Calculations on AlP (F-43m) with Be on 3.12% of the Al sites (7.6×10²⁰ cm⁻³) (periodic array of neutral dopants, at the undoped r2SCAN lattice, no spin-orbit coupling) with TASK on r2SCAN geometries (remark: the same calculation in HSE06 missed its lab check) yield a theoretical ΔEg (undoped host, same hole density, jellium background) of 0.030 eV, a conductivity effective mass of the undoped host with an equal hole concentration in jellium of 0.633 m₀ and an unscreened plasma energy Ep of the host crystal with the same hole density compensated by jellium instead of dopant ions of 1.29 eV. With PBEsol, we obtain for the band of the O-H stretch of weakly hydrogen-bonded OH bonded to Si (one mode per cell) at the reacting site before the step O-SiMe3* + SiH2(NEt2)2 → O-SiH2(NEt2)* + SiMe3(NEt2) (earlier: SiMe3(NMe2) binds at O-H and loses NMe2 as HNMe2) on SiO2(101) (α-cristobalite, 4.9 single silanols/nm²) (lateral cell size 1.6 nm²) (remark: not checked against measurements; rough, from few k-points) an IR intensity per cell summed over both in-plane directions of 510 km/mol. With optB88-vdW//rev-vdW-DF2, we obtain for the reaction N(CH3)3* → CH3N(CH2)CH3* + H* on Al-terminated D023-ZrAl3(110) (remark: the same calculation in rev-vdW-DF2 missed its lab check) a forward activation barrier from the adsorbed reactant of 1.51 eV and an ETS relative to the gas-phase reactant of 0.31 eV. With DD-PBE0 on HSE06 geometries, we obtain for the complex formed by a substitutional Mg impurity and a substitutional As impurity (Mg_C–As_C) in diamond (carbon) (charge 0, spin 1/2, about C3v symmetry, nucleus: C with 3 C at 1.52 to 1.53 Å and 1 As at 1.83 Å, 1.83 Å from the atom with the most spin, mean of 3 alike) a ¹³C isotropic hyperfine parameter a_iso of 10.7 MHz, a b(¹³C) (where A∥ = a + 2b) of 2.77 MHz and a Voronoi atomic spin population ρ of 0.024 electrons. With ωB97M-V/SMD//B3LYP-D4, we obtain for H3PO4 attack with Si–N bond breaking at the SiF2-NH site of a SiF2NH(SiH2NH) ring cluster representing silicon nitride in aqueous medium (3 added explicit waters, c(etchant) = 1 mol/L, along the associative path) (remark: this method missed its lab check; no saddle was found, so a constrained structure stands in for it) an electronic energy of the first transition state (Si-O bond formation) relative to the separated reactants of -18.3 kJ/mol. Calculations on interstitial P in zinc-blende GaAs (F-43m) (charge -1, no free-carrier scattering, 1e20 defects/cm³) with r2SCAN + T-matrix and Boltzmann transport (remark: this method missed its lab check on dopants that give free carriers; the defect's scattering is probably a little low) yield an average phonon-defect scattering rate at 0.5 THz due to force-constant changes only of 0.18 ns⁻¹, an average phonon-defect scattering rate at 1 THz due to force-constant changes only of 4.8 ns⁻¹, an average phonon-defect scattering rate at 1.5 THz due to force-constant changes only of 72 ns⁻¹, an average phonon-defect scattering rate at 2 THz due to force-constant changes only of 89 ns⁻¹, an average phonon-defect scattering rate at 3 THz due to force-constant changes only of 64 ns⁻¹ and an average phonon-defect scattering rate at 4 THz due to force-constant changes only of 40 ns⁻¹. With r2SCAN-D4//ωB97X-D3(BJ), we obtain for the gas-phase IrCl3···SiH2I2 adduct formed prior to ligand exchange to IrCl2I and SiH2ClI (in the S = 1 spin state) (remark: not checked against measurements; strong spin-orbit coupling is left out) a ΔH(298 K) relative to separated reactants of -127.4 kJ/mol. Calculations on the gas-phase dissociation NbCl4(NHtBu)⁻ → NbCl4 + NHtBu⁻ with ωB97M-V//ωB97X-D3(BJ) (remark: not checked against measurements) yield a ΔE of dissociation at 0 K of 4.80 eV. Calculations on Ru substituting for Al at the coincidence interface of Al3Sc(111) with two sheets of graphene (one solute atom per 0.87 nm², matched at 3:16 surface cells, rotated by 30°, graphene strained by 1.8% and 1.8%) with RPBE+D4 (remark: the same calculation in r2SCAN missed its lab check; an idealized interface, with no sites tried inside the graphene; a lower, rearranged form isn't counted) yield a Rice-Wang embrittlement energy per solute atom, signed negative for embrittlers and positive for cohesion enhancers, solute ending up on the Al3Sc fracture surface of -0.01 eV. Calculations on gaseous YCl2(OSiMe3)⁺ (doublet, cation of: dichloro(trimethylsiloxo)yttrium) with ωB97X-D3(BJ) yield a ZPE correction of 3.143 eV. With r²SCAN, we obtain for an O atom (bonded to 1 In and 2 Ga; 2.94 Å from the defect) at interstitial H (charge +1; as a hydroxyl; nearest metals Ga at 2.3 Å, Ga at 2.6 Å, In at 2.7 Å, Ga at 2.8 Å and In at 3.0 Å) in amorphous multicomponent oxide with In, Ga and Zn cations in a mole ratio of 1:2:1 (remark: such values missed their lab check; a learned potential made the glass) a ¹⁷O quadrupole coupling C_Q (eQV_zz/h) of 5.95 MHz and a quadrupolar asymmetry parameter ηQ of 0.38. With PBEsol ΔSCF on HSE06 geometries, we obtain for a Si atom (bonded to 1 O at 1.68 Å and 3 Si at 2.36 to 2.38 Å; 1.9 Å from the defect's centre; 2.6 Å into the Si from the interface) at a regular Si-Si bond with added Cl (charge 0; spin moment 1 μB; 1.0 Å into the Si from the interface) in a stack of structural model 2 of SiO2 on (001)-oriented Si (remark: atoms' shifts narrowly missed their lab check; one small model of the interface; the mean of any spin-split line; the named bond stays whole, and another breaks; the frozen core made Si's shifts 12% too large in test molecules) a BE(Si 2p) − mean BE(Si 2p inside defect-free Si) of 0.95 eV.